{"formula": "amorphous HfO2 surface at a coverage of 6.7 F atoms per nm²", "case": "surface Hf atom (bonded to 3 O and 3 F, and to O of the adsorbate; 2.6 Å below the adsorbate-free surface's top heavy atom) beside intact adsorbed HCOOH, coverage 0.84 per nm²", "xc": "PBEsol ΔSCF on r²SCAN+rVV10 geometries", "remark": "its lab check passed, but had no case like this; one small patch, and a learned potential made the glass; the surface is metastable, as it has a lower form; its calibration, in a metal, may not carry over; at best metastable, as a reacted form is lower; a bond of the surface opens; less sure for a transition metal in a compound", "binding energy E_b of the hafnium 4f7/2 level with respect to the vacuum level of the surface without adsorbates (calibrated to one measured line) [eV]": 22.17}